DFT results

At the r2SCAN meta-GGA level, PtGe2 (space group Pnnm) shows an average DOS within approximately ±0.2 eV of the Fermi level of 0.336 states/eV per atom, a ħω_p (directional average) of 4.334 eV and a ρ0λ averaged over transport directions of 17.11 10⁻¹⁶ Ω m².